First-principles data

Formula & Space group & System & Theory & Remark & Result \\
\hline
ZnSiN2 & R3m & -4.5% biaxial strain in the (0001) plane & SevenNet-l3i5+D3(BJ) (machine-learned potential) & - & total energy per atom referenced to zero strain 55.91 meV atom⁻¹; average in-plane stress (tensile positive) -19.61 GPa \\
fluorite-type PtGa$_{2}$ & - & +2% biaxial strain in the (110) plane & PET-OMAD-S (machine-learned potential) & - & total energy per atom referenced to zero strain 5.240 meV atom⁻¹; average in-plane stress (tensile positive) 2.027 GPa \\
NaMgAs & P4/nmm & +1% biaxial strain in the (001) plane & PBEsol & - & total energy per atom referenced to zero strain 0.778 meV atom⁻¹; average in-plane stress (tensile positive) 0.697 GPa \\
ordered Ge$_{0.5}$Si$_{0.5}$C & P$\bar{6}$m2, hexagonal & +0.75% shear strain between [11-20] and [0001] & MACE-MPA-0+D3(BJ) (machine-learned potential) & doubtful: it relaxed to a cell whose proportions differ from the given one's by over 8% & total energy per atom referenced to zero strain -0.006 meV atom⁻¹; σ$_{shear}$ -0.016 GPa \\
zinc-blende Si$_{0.5}$Ge$_{0.5}$ & - & +1% biaxial strain in the (001) plane, other dimensions held & PET-OMat-S (machine-learned potential) & - & total energy per atom referenced to zero strain 2.183 meV atom⁻¹; average in-plane stress (tensile positive) 1.600 GPa \\
ordered Ge$_{0.75}$Si$_{0.25}$ & P$\bar{4}$m2, tetragonal & +3% biaxial strain in the (001) plane & GFN1-xTB (tight binding) & - & total energy per atom referenced to zero strain 13.72 meV atom⁻¹; average in-plane stress (tensile positive) 2.970 GPa \\
Na2HgO2 & I4/mmm & -1.5% biaxial strain in the (001) plane & PBE+D3 & - & total energy per atom referenced to zero strain 1.576 meV atom⁻¹; average in-plane stress (tensile positive) -1.248 GPa \\
zinc-blende ZnS & - & -3% uniaxial strain along [001] & PET-OMat-S (machine-learned potential) & - & total energy per atom referenced to zero strain 3.044 meV atom⁻¹; applied uniaxial stress (σ > 0 for tension) -1.610 GPa \\
antifluorite Rb2Se & Fm-3m & +1.5% biaxial strain in the (001) plane, other dimensions held & PBEsol & - & total energy per atom referenced to zero strain 1.770 meV atom⁻¹; average in-plane stress (tensile positive) 0.519 GPa \\
hexagonal close-packed titanium & - & +3% biaxial strain in the (0001) plane, other dimensions held & PBEsol & doubtful & total energy per atom referenced to zero strain 24.28 meV atom⁻¹ \\
delta-AuSn & - & +1% biaxial strain in the (11-20) plane & PET-OMAD-S (machine-learned potential) & - & total energy per atom referenced to zero strain 1.431 meV atom⁻¹; average in-plane stress (tensile positive) 1.003 GPa \\
2H-silicon carbide & - & +1.2% uniaxial strain along [0001] & PBEsol & - & total energy per atom referenced to zero strain 2.430 meV atom⁻¹; applied uniaxial stress (σ > 0 for tension) 6.302 GPa \\
ordered ZnS$_{0.5}$Te$_{0.5}$ & P$\bar{4}$m2, tetragonal & +3% biaxial strain in the (001) plane & PBEsol+D3(BJ)+U & - & total energy per atom referenced to zero strain 9.219 meV atom⁻¹; average in-plane stress (tensile positive) 2.180 GPa \\
zinc-blende CdTe & F-43m & +1% biaxial strain in the (001) plane, other dimensions held & bond-order (force field) & - & total energy per atom referenced to zero strain 1.698 meV atom⁻¹; average in-plane stress (tensile positive) 0.782 GPa \\
MgCdS2 & P-4m2 & +3% biaxial strain in the (001) plane & PBEsol & - & total energy per atom referenced to zero strain 5.610 meV atom⁻¹; average in-plane stress (tensile positive) 1.265 GPa \\
zinc oxide & - & +2% biaxial strain in the (0001) plane & MACE-MPA-0 (machine-learned potential) & - & total energy per atom referenced to zero strain 6.319 meV atom⁻¹; average in-plane stress (tensile positive) 3.973 GPa \\
BeZnS$_{2}$ & R3m, rhombohedral & +0.5% uniaxial strain along [0001] & PET-MAD-S 1.6 (machine-learned potential) & - & total energy per atom referenced to zero strain 0.209 meV atom⁻¹; applied uniaxial stress (σ > 0 for tension) 0.798 GPa \\
Al$_{2}$NP & R3m, rhombohedral & -2.4% biaxial strain in the (0001) plane & LDA & - & total energy per atom referenced to zero strain 12.63 meV atom⁻¹; average in-plane stress (tensile positive) -4.944 GPa \\
TiSiO4 & I-4m2 & +2.4% uniaxial strain along [110] & WC & - & total energy per atom referenced to zero strain 4.132 meV atom⁻¹; applied uniaxial stress (σ > 0 for tension) 5.519 GPa \\
HfSiC$_{2}$ & P$\bar{4}$m2, tetragonal & -1% biaxial strain in the (001) plane & PET-MAD-S 1.6 (machine-learned potential) & - & total energy per atom referenced to zero strain 1.606 meV atom⁻¹; average in-plane stress (tensile positive) -2.041 GPa \\
CuAu-ordered Ga$_{0.5}$Al$_{0.5}$N & - & -0.5% biaxial strain in the (001) plane & r²SCAN+rVV10 & - & total energy per atom referenced to zero strain 0.516 meV atom⁻¹; average in-plane stress (tensile positive) -1.441 GPa \\
rutile-type silica & - & -1.2% uniaxial strain along [110] & non-SCC DFTB (tight binding) & - & total energy per atom referenced to zero strain 2.223 meV atom⁻¹; applied uniaxial stress (σ > 0 for tension) -8.056 GPa \\
LaAuGe & P6$_{3}$mc, hexagonal & +0.8% uniaxial strain along [0001] & PBEsol & - & total energy per atom referenced to zero strain 0.317 meV atom⁻¹; applied uniaxial stress (σ > 0 for tension) 0.483 GPa \\
zirconia & P4$_{2}$/nmc, tetragonal & +2% uniaxial strain along [110] & PBE & - & total energy per atom referenced to zero strain 5.360 meV atom⁻¹; applied uniaxial stress (σ > 0 for tension) 7.694 GPa \\
carbon & R$\bar{3}$m, rhombohedral & -4.5% biaxial strain in the (0001) plane, other dimensions held & rev-vdW-DF2 & - & total energy per atom referenced to zero strain 157.3 meV atom⁻¹; average in-plane stress (tensile positive) -68.69 GPa \\
elpasolite cesium silver antimony chloride & - & +3.6% biaxial strain in the (111) plane & CHGNet 0.3.0 (machine-learned potential) & - & total energy per atom referenced to zero strain 4.773 meV atom⁻¹; average in-plane stress (tensile positive) 0.657 GPa \\
fcc Ir & Fm-3m & +4.5% shear strain between [001] and [110] & PET-OMat-S (machine-learned potential) & - & total energy per atom referenced to zero strain 23.22 meV atom⁻¹; σ$_{shear}$ 11.40 GPa \\
aluminum & - & -0.5% biaxial strain in the (110) plane & PBE+D3(BJ) & doubtful: the k-mesh, or the interpolation on it, may be too coarse & total energy per atom referenced to zero strain 0.137 meV atom⁻¹; average in-plane stress (tensile positive) -0.513 GPa \\
tetragonal SrC2 & I4/mmm & +2% uniaxial strain along [110], other dimensions held & PBEsol & - & total energy per atom referenced to zero strain 1.896 meV atom⁻¹; applied uniaxial stress (σ > 0 for tension) 1.813 GPa \\
delafossite copper gallium oxide & - & +1.2% biaxial strain in the (0001) plane & PBEsol & - & total energy per atom referenced to zero strain 2.447 meV atom⁻¹; average in-plane stress (tensile positive) 3.238 GPa \\
2H-tin disulfide & - & -1.6% biaxial strain in the (0001) plane & PBE+D3 & - & total energy per atom referenced to zero strain 5.354 meV atom⁻¹; average in-plane stress (tensile positive) -2.304 GPa \\
cuprous oxide & Pn$\bar{3}$m, cubic & -0.5% biaxial strain in the (001) plane & PET-OMAD-S (machine-learned potential) & - & total energy per atom referenced to zero strain -0.008 meV atom⁻¹; average in-plane stress (tensile positive) 0.011 GPa \\